Computed values

* monoclinic-phase HfO2(010) capacitor with Mo(110) electrodes and 5.6 excess O atoms per nm², Mo atom (bonded to 1 O at 2.15 Å and 10 Mo at 2.56 to 3.19 Å; 2.2 Å from the defect's centre; in the electrode's outer plane) at an O vacancy (1.7 Å into the monoclinic HfO2(010) from the electrode's outer plane) in a stack: r2SCAN ΔSCF (remark: atoms' shifts narrowly missed their lab check; one small model of the interface) Mo 3d5/2 CEBE (zero at E_F, scale calibrated to one measured line) 227.90 eV, Mo 3d BE shift vs. the mean BE inside the defect-free electrode -0.23 eV
* O-covered Mo(110) (0.50 ML, threefold sites, 2×1), surface Mo atom (bonded to 2 O and 10 Mo, and to O of the adsorbate; 1.0 Å below the adsorbate-free surface's top heavy atom) beside reacted Ti(OiPr)4 (split into C9H21O3Ti (on Mo and O) and C3H7O (on Mo)), coverage = 0.55/nm2: RPBE ΔSCF on r2SCAN+rVV10 geometries (remark: its lab check passed, but had no case like this; other products may be lower) binding energy of the Mo 3d5/2 photoemission line (zero at the Fermi level, calibrated using one measured line) 228.33 eV, Mo 3d5/2 chemical shift referenced to the substrate's own Mo 3d5/2 line 0.43 eV